DFT results

Crystal & Space group & System & Functional & Theoretical bandgap [eV] \\
\hline
(10$\bar{1}$0) rhombohedral Cd1 Se4 Sn3 surface & R$\bar{3}$m, rhombohedral & 6.0 Å thick film & HSE & 0.4 \\
TiRh8 & I4/mmm & (110) surface, 22.8 Å film & N12 & 0.0 \\
RhCu5Al6 & Cmmm & - & optB88-vdW & 0.0 \\
HfSc2Ru4In & C2/m & - & HSE & 0.0 \\